Computed values

monoclinic cupric selenide in #14 by HSE → calculated band gap 0.2 eV
rhombohedral Ca₃Ru in #167 by r²SCAN → mean atomic volume 35 Å³/atom
triclinic MnRuO₃(SO₄) in #2 by r2SCAN+U+rVV10 → ΔHf -1.4 eV per atom
orthorhombic NbCo₃P₂ in #40 by r2SCAN+rVV10 → ΔHf -0.7 eV per atom
trigonal Cs₃SiH₃I₂ in #156 by HSE → calculated smallest valence-to-conduction band separation at the same k-point 3.85 eV
Sr4BiO7 in P21 by r²SCAN → E(lowest collinear) − E(spin spiral) 0.0 meV per magnetic atom, angle away from parallel or antiparallel alignment for the spiral's nearest rotating spins 0.00 deg, spin-spiral twist rate q 0 ° per nm
vanadium(IV) oxide(M1) by r2SCAN+U → E(lowest collinear) − E(spin spiral) 0.0 meV per magnetic atom, spin-spiral twist rate q 0 ° per nm, angle away from parallel or antiparallel alignment for the spiral's nearest rotating spins 0.00 deg, fraction of the spin-twist energy cost canceled by competing exchange interactions 10 %
tetragonal Mg₂NiRh₅Si₂ in #127 by GGA-PBEsol → net magnetization 0.1 μB/atom
monoclinic Zn₃Sb₂P₄ in #3 by r2SCAN+rVV10 → mean atomic volume 23 Å³/atom
orthorhombic NiCuSi₂ in #59 by r²SCAN → mean atomic volume 13 Å³/atom
BiPo2O5F in P3m1, (11-21) surface by r²SCAN (remark: perhaps lowered by a distortion) → surface formation energy 0.3 J/m^2
NO2 in P1, (011) surface by r2SCAN+rVV10 → surface formation energy 0.2 J/m^2
Zr5CSb3 in P63/mcm by r²SCAN → B0 123 GPa
V11MnGa6N6 in P31m, (10-10) surface by r²SCAN → surface formation energy 2.0 J/m^2
monoclinic SrTiInSi₂ in #11 by r²SCAN → mean atomic volume 22 Å³/atom
triclinic TaNbGe₂As₆ in #2 by r2SCAN+rVV10 → mean atomic volume 19 Å³/atom